Calculated properties

Calculations on a neutral palladium antisite on the indium site in In1 Pd2 Sb1 Ti2 (#43) (simulation box of 24 atoms) with r²SCAN+D3(BJ)-ATM (remark: doubtful) yield a net magnetic moment of the simulation cell (spin only) of 2.948 Bohr magnetons and a maximum site-projected spin moment of 0.545 Bohr magnetons. With optPBE-vdW, we obtain for a neutral phosphorus antisite on the gallium site (site 1 of 2) in famatinite-type In<sub>0.25</sub>Ga<sub>0.75</sub>P (simulation box of 32 atoms) (remark: doubtful) a net magnetic moment of the simulation cell (spin only) of 0.219 Bohr magnetons and a maximum site-projected spin moment of 0.027 Bohr magnetons. With rVV10, we obtain for a neutral selenium antisite on the gallium site (site 3 of 4) in ordered Ga<sub>0.5</sub>Al<sub>0.5</sub>Se<sub>0.875</sub>S<sub>0.125</sub> (#156) (simulation box of 48 atoms) (remark: doubtful: the moment doesn't fit the electron count, so bands are partly filled on this k-mesh) a net magnetic moment of the simulation cell (spin only) of 0.875 Bohr magnetons and a maximum site-projected spin moment of 0.171 Bohr magnetons. Calculations on V substituting for Cr in Mg2InCr3S8 (R-3m) (1 in 6) with DFT (PBEsol) (remark: not the ground state) yield a net magnetic moment of the simulation cell (spin only) of 17 Bohr magnetons and a maximum site-projected spin moment of 2.795 Bohr magnetons.